Simulation summary

Q: What does vdW-DF2 give for Si(nPr)Cl3 adsorbed on bare RuO2(110) (coverage 0.85 per nm², reacted: split into SiC3H7Cl2 (on O and Ru) and Cl (on Ru), 1 Si-Cl bond opened) (remark: the same calculation in r2SCAN+rVV10 missed its lab check; other products may be lower)?
A: The adsorption energy with surface reaction, referenced to the gas-phase molecule (exothermic negative) is -2.70 eV.

Task: estimate the HSE06 hybrid DFT result for Mg_i in hexagonal GeO2.
Answer: distance between Mg and its nearest neighbor O in the +2 charge state 2.04 Å and distance between Mg and its nearest neighbor O in the 0 charge state 1.84 Å

Task: estimate the r²SCAN+rVV10 result for atomic H adsorbed on Si(100)-(2×1), with one H on each dimer atom (surface coverage 0.85 /nm²) (remark: a bond of the surface opens).
Answer: net atoms-in-molecules (Bader) charge on the adsorbate -0.67 e, vacuum level shift upon adsorption 0.00 eV and modulus of the adsorbate's Hirshfeld-projected spin magnetic moment 0.01 μB

Q: What does detailed balance with unit sticking on rev-vdW-DF2 give for Al(N(CH3)2)Cl2(ads) on Al3Ta(110) with outermost Al layer (remark: this method missed its lab check on binding energies)?
A: The log10(k_des/s⁻¹) at 200 °C is -10.0, the log10(k_des/s⁻¹) at 300 °C is -5.1 and the log10(k_des/s⁻¹) at 400 °C is -1.7.

Task: estimate the r²SCAN + T-matrix and Boltzmann transport result for C_i in AlN (defects of charge -2 at 1×10²⁰ cm⁻³, no scattering by free electrons or holes, mean over crystal directions) (remark: this method missed its lab check on dopants that give free carriers; the defect's scattering is probably a little low).
Answer: κ_lat at 300 K with defect-induced IFC changes alone (defect mass set to zero) 148 W/(m K)

Q: What does RPBE//rev-vdW-DF2 give for Al(hfac)(CH3) adsorbed on Rh(111) (hfac: hexafluoroacetylacetonate) (remark: the same calculation in rev-vdW-DF2 missed its lab check)?
A: The formation energy relative to Al(s), CH4(g), H2O(g), HF(g) and H2(g) is 9.97 eV.

Task: estimate the r²SCAN+rVV10 result for the reaction Ta-O + H2O → Ta-OH + H-O of one molecule with one Ta-O bond in vitreous Ta2O5 (before reaction, molecule adjacent to a single bond of length 1.85 Å selected for low TS energy, target Ta bound to 5 O, departing O bound to 2 Ta with a bond angle of 134°) (remark: a learned potential made the glass; other bonds change too).
Answer: d(Ta–O) between the attacked and leaving atoms 1.87 Å, Ta–O distance (attacked atom to the molecule's O) 2.49 Å, r(O_mol···H_transferred) 0.99 Å and O(leaving)–H(transferred) distance 2.29 Å

Q: What does harmonic transition-state theory on RPBE//rev-vdW-DF2 give for the reaction CH3CH2OH* → CH2CH2OH* + H* on Ru(0001) precovered with 1.9 (EtCp) per nm² (1.59 nm² cell) (remark: the reactant is unbound in this method, so this means little)?
A: The log10 of the forward rate constant in s⁻¹ at 200 °C is -1.1, the log10 of the forward rate constant in s⁻¹ at 300 °C is 1.2 and the log10 of the forward rate constant in s⁻¹ at 400 °C is 2.8.

Task: estimate the r²SCAN on r²SCAN+rVV10 geometries result for the reaction Ta-N + H2O → Ta-OH + H-N of one molecule with one Ta-N bond in vitreous Ta3N5 (breaking one 2.06 Å bond, chosen for its low saddle-point energy, between an attacked Ta with 6 N ligands and a leaving N linking 3 Ta at 103° and 119° to the bond) (remark: not checked against measurements; a learned potential made the glass; other bonds change too; the search is unsure in glasses with a metal).
Answer: ΔE(free molecule + empty glass → pre-reaction complex) -0.31 eV

Q: What does DD-RSH-CAM give for As_Zn in ZnSe?
A: The lowest stable charge state is -1 e.

Task: estimate the optB88-vdW on rev-vdW-DF2 geometries result for an ordered monolayer of the carboxylic acid C9H18O2 (R-COOH → RCOO* + H*, R = octyl, H* on a surface anion) on adsorbate-free α-Al2O3(0001) (remark: this kind of calculation missed its lab check).
Answer: optimal packing density among 2.56, 3.41 and 5.11 (lowest energy per molecule) 3.41 molecules/nm²

Q: What does r²SCAN+rVV10 give for a surface Ir atom (bonded to 9 Ir, and to Cr of the adsorbate; level with the adsorbate-free surface's top heavy atom; one of 2 alike) beside reacted Cr(CO)6 (split into C4CrO4 (on Ir) and 2 × CO (on Ir)) on clean Ir(111) (at a coverage of 0.98/nm²) (remark: other products may be lower)?
A: The shortest Ir–Ir bond is 2.68 Å, the length of the longest iridium–iridium bond is 2.74 Å and the interatomic distance of the Ir-Cr bond (substrate to adsorbate) is 2.80 Å.

Task: estimate the PBEsol on r²SCAN+rVV10 geometries result for TiO2 in its anatase form ((001) film clamped to the lattice of LaNiO3, space group I41/amd, the ideal anatase cell's axes a ≤ b) (remark: this method missed its lab check).
Answer: clamped-ion permittivity ε∞,a 6.89, clamped-ion permittivity along the b axis 6.89 and electronic (ion-clamped) permittivity along c 6.35

Task: estimate the transition-state theory on r²SCAN+rVV10 result for tetrakis(tert-butoxo)hafnium adsorbed on a full inhibitor layer of trimethoxy(propyl)silane (bound by Si(nPr)(OMe)3 + H* → SiC5H13O2* + CH4O; 2.8 per nm²), less one molecule per cell, on amorphous SiO2 surface with an OH density of 4.1 nm⁻² (surface cell area 1.45 nm², p = 10 Pa) (remark: not checked against measurements; crowded by its periodic images; one patch of a glass that a learned potential made; the slab has a lower form; with estimated vibrations).
Answer: log10 θ_mol,eq (fractional, non-reactive) at 250 °C -8.2

Task: estimate the ωB97X-D3(BJ) result for the transition state of the gas-phase protolysis GeCl4 + CH3OH → GeCl3OCH3 + HCl (singlet path).
Answer: unsigned imaginary frequency νi 324 cm-1 and Hirshfeld charge of the first reactant fragment -0.18 e

Q: What does HSE06 + transition-state theory with r²SCAN prefactors give for oxygen vacancy in 1:3:2 amorphous In-Ga-Zn oxide (In:Ga:Zn cation ratio) (168-atom cell, configuration 3) (remark: a learned potential made the glass; not checked against measurements)?
A: The log D (base 10, D in cm²/s) for the +2 charge state at 100 °C is -18.7, the log D (base 10, D in cm²/s) for the +2 charge state at 200 °C is -15.1, the log D (base 10, D in cm²/s) for the +2 charge state at 300 °C is -12.8 and the log D (base 10, D in cm²/s) for the +2 charge state at 400 °C is -11.2.